Simulation summary

When a two-dimensional crystal of TiSnS4 (#10) (4 layers thick) is calculated with PBE+D3(BJ), the cleavage energy is 0.44 J m-2. When a two-dimensional crystal of 2H beta-gallium monoselenide (3 layers thick) is calculated with PBE+D3(BJ), the EA is 4.02 eV. Experiment gives GaSe (phase not stated) an electron affinity of 3.35 eV. When the (110) surface of stishovite (SiO2) (P42/mnm) (14.7 Å film) is calculated with SevenNet-0+D3(BJ) (machine-learned potential), the γ_surf is 1.66 J m-2. In experiments on SiO2 (phase not stated), the mean surface energy is 0.287 J/m². We ran EAM (force field) on the (010) surface of Pt2AgCu3 (Amm2) (7.4 Å film) and found that its γ_surf is 1.87 J m-2. When FeSi-type chromium monosilicide is calculated with r2SCAN (remark: doubtful: it includes the strain energy of another functional's geometry), the formation energy from the elements is -0.10 eV per atom. In experiments on it, the formation enthalpy is -15 kcal/mol, or -0.325 eV/atom (298 K). When AgGaSeTe (P3m1) is calculated with PET-OMAD-S (machine-learned potential), the lowest Γ-point phonon frequency excluding acoustic modes (imaginary reported as negative) is 58.57 cm⁻¹. We ran PBE on the (11-20) TaInSe2 surface (#187) (5.1 Å thick film) and found that its density of states N(E) averaged over approximately EF ± 0.2 eV is 0.508 states/eV per atom. We ran PBEsol on the (110) facet of TaC (tantalum(IV) carbide) (#216) (6.8 Å thick film) and found that its EA is 4.18 eV. When Ca2TiRuO6 (#123) is calculated with LDA, the ρ is 4.898 g/cm³, the average distance from each atom to its closest neighbor is 2.048 Å, the unit-cell parameter a is 5.415 Å, the lattice parameter c is 3.758 Å and the Ca–neighbour distance averaged over the 12 closest atoms is 2.691 Å. We ran PBEsol on the (0001) surface of TiOF (R-3m) (5.8 Å film) and found that its γ_surf is 0.24 J m-2. We ran HSE06@PBE on the (10-10) wurtzite gallium monophosphide surface (9.9 Å thick film) and found that its EA is 3.53 eV. Experimentally, GaP (F-43m) has an electron affinity of 3.75 eV. When Si5Ge11 (Pm) is calculated with r²SCAN+rVV10, the mean atomic volume is 21.8 Å³/atom. We ran PET-MAD-S 1.6 (machine-learned potential) on the (100) Si5C3Ge2 surface (#5) (11.4 Å thick film) (remark: doubtful: the cells may differ in a second way, such as a distortion that only some of them made, so their differences needn't come from the stated change) and found that its γ_surf is 1.73 J m-2. When a two-dimensional crystal of WSeTe (#186) (2 layers thick) is calculated with PBE+rVV10L (remark: doubtful), the ionization energy is 5.34 eV. We ran PBE on an iron-for-manganese substitution (Fe_Mn) in MnS (manganous sulfide) (#166) (1 of 14 replaced) and found that its unit-cell parameter a is 3.624 Å, its lattice parameter c is 8.824 Å, its average distance from the dopant site to its 6 nearest neighbors is 2.521 Å and its change in average atomic volume is -0.831 %. We ran MACE-MPA-0 (machine-learned potential) on a sheet of Sn2GeBi3Sb3Se12 (remark: doubtful: the cell and its end members may not have kept one structure) and found that its ΔE_mix vs. isostructural 2D GeBiSbSe4 and 2D SnBiSbSe4 is 0.545 meV atom⁻¹.